First-principles data

When SiTe [Cmc21] is calculated with r2SCAN+rVV10, the rate of change of the top mode's frequency with pressure is 13.8 cm-1/GPa, the −d ln ω_max/d ln V is 0.62, the lowest mode gamma of vibrations at 50 cm-1 or higher is -0.03 and the modulus of volume elasticity is 23 GPa.
We ran r²SCAN on InTaS2 [P-6m2, no. 187] and found that its rate of change of the top mode's frequency with pressure is 5.6 cm-1/GPa, its −d ln ω_max/d ln V is 0.81, its lowest mode gamma of vibrations at 50 cm-1 or higher is 0.54 and its modulus of volume elasticity is 57 GPa.
We ran r²SCAN on NiCo2S4 [Fd-3m] and found that its rate of change of the top mode's frequency with pressure is 5.4 cm-1/GPa, its −d ln ω_max/d ln V is 1.76, its lowest mode gamma of vibrations at 50 cm-1 or higher is -0.2 and its modulus of volume elasticity is 135 GPa.
When Ti2Ni2Sn [P42/mnm, no. 136] is calculated with r²SCAN, the rate of change of the top mode's frequency with pressure is 2.8 cm-1/GPa, the −d ln ω_max/d ln V is 1.58, the lowest mode gamma of vibrations at 50 cm-1 or higher is 1.05 and the modulus of volume elasticity is 157 GPa.